Computed values

Crystal & Case & Functional & Remark & C 1s XPS peak shift in binding energy, referenced to C with bonds to 2 H, N and C in Hf(NEtMe)4 vapour [eV] \\
\hline
silanol-terminated α-quartz SiO₂(0001) slab (geminal SiOH: 9.7 nm⁻²) & C atom (in C12H33HfN4; bonded to 2 H, N and C; C-N 1.45 Å, C-C 1.53 Å; one of 3 alike) of reacted Hf(NEtMe)4 (turned into C12H33HfN4 (with H from the slab, on O)), surface coverage 0.70 nm⁻² & PBEsol ΔSCF on r²SCAN+rVV10 geometries & not checked against measurements; other products may be lower & -0.20 \\